Computed values

formula  system  theory  remark  result
amorphous Ga$_{2}$O$_{3}$ (a-Ga$_{2}$O$_{3}$)  Ga atom (bonded to 5 O; 3.42 Å from the defect) at interstitial H (charge -1; as H on metal; nearest metals Ga at 1.7 Å, Ga at 1.8 Å, Ga at 2.6 Å, Ga at 2.9 Å and Ga at 3.2 Å)  r2SCAN  not checked against measurements; a learned potential made the glass; usually not the lowest form at this charge; without the cell's charged background, about 0.2 eV higher per unit of positive charge; with the core hole its sign may differ  initial-state Ga 1s binding energy relative to the average for gallium in the defect-free film -0.39 eV; Ga 1s BE shift (initial state only, same atom, defective minus pristine) -0.26 eV
α-cristobalite SiO2(101) with 4.9 single silanols per nm²  reaction O-InMe2* + tBuOH → O-InMe(OtBu)* + CH4 (co-reactant's ligand exchange; following O-H* + InMe3 → O-InMe2* + CH4; the grafted In is bonded to one O and one OH of the surface), 1.63 nm² cell  rev-vdW-DF2//r²SCAN+rVV10  r2SCAN+rVV10 missed its lab check on barriers  E$_{a}$ (from the adsorbed state) 1.25 eV; barrier height measured from the separated reactants 0.28 eV; E$_{a}$,rev (from adsorbed products) 1.48 eV
In at an Ta site in a-Cu$_{50}$Ta$_{50}$  averaged over sites  PBEsol on r²SCAN geometries  the same calculation in r2SCAN missed its lab check; a learned potential made the glass; only 2 sites gave a value; sites were chosen for an easy hop of the host's atom  excess activation energy of vacancy-mediated hopping over Ta's own (hop barrier difference less vacancy binding) -0.69 eV
Y at an Ti site in a-Ti$_{42}$Si$_{8}$N$_{50}$  averaged over sites  r2SCAN  a learned potential made the glass  Bader effective charge of Y, positive for electron loss 1.86 e; atomic volume of Y from Bader analysis 12.8 Å^3; Y magnetic moment 0 μB; nearest-neighbour distance from Y 2.22 Å